Crystal & Space group & System & Functional & Remark & Result \\
\hline
ReO3-type tungsten(VI) oxide & - & neutral hydrogen interstitial defect (H$_\text{i}$), 32 atoms per supercell & PBE & - & total spin moment per cell 1 μB \\
YSc$_{3}$In$_{3}$N$_{7}$ (yttrium scandium indium nitride) & #160 & oxygen incorporated on the nitrogen sublattice (O$_\text{N}$) (site 7 of 7), 4.76% O-doped & PBE & doubtful: the moment doesn't fit the electron count, so bands are partly filled on this k-mesh & total spin moment per cell 0.624 μB; largest single-site spin moment (m$_{max}$) 0.105 μB \\
GaInZn$_{2}$Sc$_{2}$O$_{8}$ & #8 & neutral scandium vacancy defect (v$_\text{Sc}$) (site 2 of 2), 28 atoms per supercell & PBEsol & - & total spin moment per cell 2.992 μB; largest single-site spin moment (m$_{max}$) 0.316 μB \\
WMoSe4 & P-6m2 & neutral Mo-on-Se antisite (next to 3 W), 24-atom cell & PBEsol & - & total spin moment per cell 2 μB; largest single-site spin moment (m$_{max}$) 1.409 μB \\
Be$_{4}$Se$_{3}$S & #215 & neutral beryllium vacancy defect (v$_\text{Be}$), 64 atoms per supercell & r2SCAN & - & total spin moment per cell 1.98 μB; largest single-site spin moment (m$_{max}$) 0.184 μB \\
Ga5AlN6 & P31m & C substituting for N (site 1 of 3), 16.7% C & AM05 & doubtful & total spin moment per cell 0.001 μB; largest single-site spin moment (m$_{max}$) 0.000 μB \\
Si$_{5}$GeN$_{8}$ & #6 & carbon incorporated on the nitrogen sublattice (C$_\text{N}$) (site 8 of 8), 12.5% C-doped & PBEsol & - & total spin moment per cell 0.989 μB; largest single-site spin moment (m$_{max}$) 0.219 μB \\
gahnite (zinc aluminate) & - & gallium incorporated on the zinc sublattice (Ga$_\text{Zn}$), 12.5% Ga-doped & r2SCAN & doubtful & total spin moment per cell 0.481 μB; largest single-site spin moment (m$_{max}$) 0.136 μB \\
MoPO5 & P4/n & neutral P vacancy, 28-atom cell & PBEsol & - & total spin moment per cell 0.999 μB; largest single-site spin moment (m$_{max}$) 0.104 μB \\
BN & Cmc21 & neutral B vacancy, under -3% of biaxial strain in the (10-10) plane, 32-atom cell & PBEsol & - & total spin moment per cell 2.952 μB; largest single-site spin moment (m$_{max}$) 0.433 μB \\
Na$_{3}$OCl & #221 & phosphorus incorporated on the oxygen sublattice (P$_\text{O}$), 12.5% P-doped & PBEsol & - & total spin moment per cell 0.997 μB; largest single-site spin moment (m$_{max}$) 0.309 μB \\
In$_{2}$AlP$_{3}$ (indium aluminum phosphide) & #156 & neutral aluminum vacancy defect (v$_\text{Al}$), 24 atoms per supercell & PBE & doubtful: the moment doesn't fit the electron count, so bands are partly filled on this k-mesh & total spin moment per cell 1.194 μB; largest single-site spin moment (m$_{max}$) 0.197 μB \\
NaH$_{2}$N & #70 & carbon incorporated on the nitrogen sublattice (C$_\text{N}$), substitution level 1/8 & PBE+D3(BJ) & - & total spin moment per cell 1 μB; largest single-site spin moment (m$_{max}$) 0.902 μB \\
CdZnIn$_{4}$O$_{8}$ (cadmium zinc indium oxide) & #216 & neutral zinc on the indium site (Zn$_\text{In}$), 28 atoms per supercell & PBE & - & total spin moment per cell 0.999 μB; largest single-site spin moment (m$_{max}$) 0.126 μB \\
ZrTi$_{3}$O$_{8}$ (zirconium titanium oxide) & #8 & neutral oxygen vacancy defect (v$_\text{O}$) (site 5 of 8), 36 atoms per supercell & PBEsol & doubtful: the moment doesn't fit the electron count, so bands are partly filled on this k-mesh & total spin moment per cell 0.666 μB; largest single-site spin moment (m$_{max}$) 0.159 μB \\
In2GaAl3N6 & P3m1 & Se substituting for N (site 6 of 6), 16.7% Se & PBEsol & doubtful & total spin moment per cell 0.116 μB; largest single-site spin moment (m$_{max}$) 0.053 μB \\
ScSi$_{2}$TaO$_{8}$ & #119 & antimony incorporated on the silicon sublattice (Sb$_\text{Si}$) (site 1 of 2), substitution level 1/6 & PBEsol & doubtful & total spin moment per cell 0.110 μB; largest single-site spin moment (m$_{max}$) 0.024 μB \\
HfTi$_{3}$O$_{8}$ (hafnium titanium oxide) & #3 & fluorine incorporated on the oxygen sublattice (F$_\text{O}$) (site 3 of 4), 6.25% F-doped & PBEsol & - & total spin moment per cell 1 μB; largest single-site spin moment (m$_{max}$) 0.238 μB \\
Li$_{2}$TaNbO$_{6}$ (lithium tantalum niobium oxide) & #146 & neutral lithium vacancy defect (v$_\text{Li}$) (site 2 of 2), 40 atoms per supercell & PBEsol & - & total spin moment per cell 0.999 μB; largest single-site spin moment (m$_{max}$) 0.110 μB \\
CoNi$_{3}$O$_{4}$ (cobalt nickel oxide) & #65 & gallium incorporated on the cobalt sublattice (Ga$_\text{Co}$), substitution level 1/4 & HSE03 & - & total spin moment per cell 32.07 μB; largest single-site spin moment (m$_{max}$) 2.619 μB \\
C (carbon) & #69 & substitutional nitrogen (N$_\text{C}$), substitution level 1/48 & SCAN & doubtful: the moment doesn't fit the electron count, so bands are partly filled on this k-mesh & total spin moment per cell 0.774 μB; largest single-site spin moment (m$_{max}$) 0.124 μB \\
Cu$_{2}$InAlO$_{4}$ (copper indium aluminum oxide) & #187 & nitrogen incorporated on the oxygen sublattice (N$_\text{O}$) (site 4 of 4), 4.17% N-doped & WC & doubtful & total spin moment per cell 0.394 μB; largest single-site spin moment (m$_{max}$) 0.065 μB \\
SnSi$_{4}$C$_{5}$ & #160 & neutral carbon interstitial (C$_\text{i}$), 30 atoms per supercell & PW91 & - & total spin moment per cell 2 μB; largest single-site spin moment (m$_{max}$) 0.237 μB \\
B6P & R-3m & neutral B vacancy (next to 5 B and 1 P), 28-atom cell & PW91 & doubtful & total spin moment per cell 0.391 μB; largest single-site spin moment (m$_{max}$) 0.076 μB \\
SnS$_{2}$ (tin(IV) sulfide) & - & arsenic incorporated on the sulfur sublattice (As$_\text{S}$) in a sheet, substitution level 1/24 & PBE+D3(BJ) & - & total spin moment per cell 1 μB; largest single-site spin moment (m$_{max}$) 0.204 μB \\
Mg2Zn4S3Te3 & P3m1 & Sb substituting for S (site 2 of 3), 1 in 9 & PBEsol+D3 & doubtful: the moment doesn't fit the electron count, so bands are partly filled on this k-mesh & total spin moment per cell 0.549 μB; largest single-site spin moment (m$_{max}$) 0.183 μB \\
alpha-germanium(IV) nitride & - & sulfur incorporated on the nitrogen sublattice (S$_\text{N}$) (site 3 of 4), substitution level 1/16 & PBEsol & - & total spin moment per cell 0.926 μB; largest single-site spin moment (m$_{max}$) 0.125 μB \\
Pt$_{2}$Ti$_{2}$GeSi & #115 & arsenic incorporated on the germanium sublattice (As$_\text{Ge}$), substitution level 1/4 & optB88-vdW & doubtful: the moment doesn't fit the electron count, so bands are partly filled on this k-mesh & total spin moment per cell 0.682 μB; largest single-site spin moment (m$_{max}$) 0.096 μB \\
ZnGa2S4 & - & Cu substituting for Zn in a sheet, 1 in 4 & PBE+D3 & doubtful: the moment doesn't fit the electron count, so bands are partly filled on this k-mesh & total spin moment per cell 0.778 μB; largest single-site spin moment (m$_{max}$) 0.246 μB \\
Al$_{3}$P$_{2}$As & #1 & selenium incorporated on the arsenic sublattice (Se$_\text{As}$) (site 1 of 2), substitution level 1/4 & RPBE & doubtful & total spin moment per cell 0.328 μB; largest single-site spin moment (m$_{max}$) 0.041 μB \\
ScInN$_{2}$ (scandium indium nitride) & #2 & neutral scandium vacancy defect (v$_\text{Sc}$) (site 1 of 2), 24 atoms per supercell & r2SCAN & - & total spin moment per cell 3.001 μB; largest single-site spin moment (m$_{max}$) 0.352 μB \\
2H-germanium carbide & - & neutral hydrogen interstitial defect (H$_\text{i}$), 48 atoms per supercell & PBE+D3(BJ) & - & total spin moment per cell 1 μB; largest single-site spin moment (m$_{max}$) 0.163 μB \\